First-principles data

[r2SCAN meta-GGA] Zn2SnO4 (P4122) with Al on 3.12% of the Zn sites (7.7×10²⁰ cm⁻³), periodic array of neutral dopants, site beside 6 O, at the undoped r2SCAN lattice, site symmetry 2 (remark: not checked against measurements): mean Al nearest-neighbour bond length = 1.950 Å, shortest distance from Al to an atom in its first coordination shell = 1.904 Å, d_max(Al–NN) = 2.007 Å, displacement Δr of Al relative to the host lattice site = 0.06 Å, mean radius R_1 of the replaced atom's first coordination shell in the dopant-free host = 2.123 Å
[r2SCAN meta-GGA] cubic ZnS:Al (F-43m) with Al_Zn on 1.56% of Zn sites, 4.0×10²⁰ cm⁻³, periodic array of neutral dopants, at the undoped r2SCAN lattice, site symmetry -43m (remark: not checked against measurements): mean Al nearest-neighbour bond length = 2.277 Å, displacement Δr of Al relative to the host lattice site = 0.00 Å, mean radius R_1 of the replaced atom's first coordination shell in the dopant-free host = 2.334 Å